[harmonic transition-state theory on optB88-vdW//rev-vdW-DF2] dissociation of adsorbed CH3C(CH2)OH into adsorbed CH3C(CH)OH and H on Ru(10-15) (remark: the same calculation in rev-vdW-DF2 missed its lab check on barriers): log10 of the forward rate constant in s⁻¹ (200 °C) = 7.7, log10 of the forward rate constant in s⁻¹ (300 °C) = 8.6, log10 of the forward rate constant in s⁻¹ (400 °C) = 9.2, log10 of the backward rate constant in s⁻¹ (300 °C, per site at unit coverages) = 6.9, log10 of the reaction probability per collision from the gas (300 °C) = 0.0